Simulation summary

Q: What does rev-vdW-DF2 give for adsorbed Ta((CH₃)₃CN) fragment on the Si-terminated (10-12) facet of TaSi₂?
A: The intramolecular Ta–N bond length of the adsorbed species is 2.13 angstrom and the intramolecular C–N bond length of the adsorbed species is 1.51 angstrom.

Task: estimate the rev-vdW-DF2 result for Ta(HBr)NBr* on the N-terminated ε-TaN(10-11) surface (remark: some starts fell apart, so it may be short-lived).
Answer: intramolecular Ta–N bond length of the adsorbed species 1.89 angstrom